We ran r2SCAN on orthorhombic Cr2FeNi [Cmm2, No. 35] and found that its energy above hull is 155 meV/atom, its cohesive energy is 3.97 eV/atom, its states at Fermi level is 0.77 per eV per atom, its unenhanced Sommerfeld coefficient is 7.32 mJ/(mol K²) and its density is 7.51 g/cm³. We ran r2SCAN on orthorhombic Sm3Ir2Si2 [Cmcm, No. 63] and found that its energy above hull is 0.0 meV/atom and its formation energy with spin-orbit coupling is -1.022 eV/atom. We ran r2SCAN on cubic Nd2Ir2O7 [Fd-3m, No. 227] and found that its energy above hull is 0.0 meV/atom, its states at Fermi level is 0.20 per eV per atom, its unenhanced Sommerfeld coefficient is 5.2 mJ/(mol K²), its net moment without 4f moments is 0.00 μB per formula unit and its formation energy with spin-orbit coupling is -2.208 eV/atom. We ran r2SCAN+rVV10 on orthorhombic Ba4AsS2 [Cmcm, No. 63] and found that its energy above hull is 62 meV/atom. We ran r2SCAN on orthorhombic CaYB [Cmcm, No. 63] and found that its energy above hull is 77 meV/atom, its cohesive energy is 4.37 eV/atom and its density is 3.08 g/cm³. We ran r2SCAN on tetragonal VAgZn2 [P4/mmm, No. 123] and found that its energy above hull is 38 meV/atom. When monoclinic K2PaNpN4 [P2/m, No. 10] is calculated with r2SCAN, the energy above hull is 32 meV/atom. We ran r2SCAN+rVV10 on triclinic La6ReCl10 [P1, No. 1] and found that its energy above hull is 19 meV/atom, its cohesive energy is 4.99 eV/atom, its density is 4.56 g/cm³ and its formation energy with spin-orbit coupling is -2.246 eV/atom. When orthorhombic In4SnBi [Pmmn, No. 59] is calculated with r2SCAN, the energy above hull is 98 meV/atom. When tetragonal Ba5Sn2Bi [I4/mcm, No. 140] is calculated with r2SCAN, the energy above hull is 1 meV/atom, the cohesive energy is 3.28 eV/atom, the density is 5.36 g/cm³ and the formation energy with spin-orbit coupling is -0.901 eV/atom. When tetragonal Ni2Pd9Zn [P4/mmm, No. 123] is calculated with r2SCAN, the energy above hull is 42 meV/atom, the states at Fermi level is 1.02 per eV per atom and the unenhanced Sommerfeld coefficient is 28.9 mJ/(mol K²). When orthorhombic Ti5AuZn4 [Pmmm, No. 47] is calculated with r2SCAN, the energy above hull is 30 meV/atom, the states at Fermi level is 0.51 per eV per atom and the unenhanced Sommerfeld coefficient is 11.9 mJ/(mol K²). When rhombohedral BaSc3(BO3)4 [R32, No. 155] is calculated with r2SCAN, the energy above hull is 48 meV/atom and the cohesive energy is 6.74 eV/atom. We ran r2SCAN+rVV10 on triclinic CsY10C4I18 [P-1, No. 2] and found that its energy above hull is 0.0 meV/atom, its cohesive energy is 4.53 eV/atom, its density is 5.00 g/cm³ and its formation energy with spin-orbit coupling is -1.452 eV/atom. We ran r2SCAN on In4Sn [C2/m] and found that its energy above hull is 62 meV/atom. When tetragonal Mg4In15Sn [P4/mmm, No. 123] is calculated with r2SCAN, the energy above hull is 43 meV/atom. When monoclinic GeP7 [P21/c, No. 14] is calculated with r2SCAN, the energy above hull is 79 meV/atom. When hexagonal YCo5 [P6/mmm, No. 191] is calculated with r2SCAN, the energy above hull is 14 meV/atom, the states at Fermi level is 0.82 per eV per atom and the unenhanced Sommerfeld coefficient is 11.52 mJ/(mol K²). We ran r2SCAN on tetragonal In2Sn [I4/mmm, No. 139] and found that its energy above hull is 91 meV/atom. We ran r2SCAN on tetragonal Ba5Sn2Sb [I4/mcm, No. 140] and found that its energy above hull is 12 meV/atom, its cohesive energy is 3.34 eV/atom, its density is 5.04 g/cm³ and its formation energy with spin-orbit coupling is -0.937 eV/atom. When TiMn [Fd-3m] is calculated with r2SCAN, the energy above hull is 16 meV/atom, the cohesive energy is 4.06 eV/atom, the states at Fermi level is 0.88 per eV per atom, the unenhanced Sommerfeld coefficient is 4.16 mJ/(mol K²) and the density is 5.30 g/cm³. When tetragonal CuAlOTe [P4/nmm, No. 129] is calculated with r2SCAN, the energy above hull is 461 meV/atom, the cohesive energy is 4.23 eV/atom, the states at Fermi level is 0.23 per eV per atom, the unenhanced Sommerfeld coefficient is 2.20 mJ/(mol K²), the density is 6.12 g/cm³ and the formation energy with spin-orbit coupling is -1.074 eV/atom. We ran r2SCAN on tetragonal Mg2ZnIn8 [P4/mmm, No. 123] and found that its energy above hull is 44 meV/atom. When MgSnP14 [Pnma] is calculated with r2SCAN, the energy above hull is 6 meV/atom.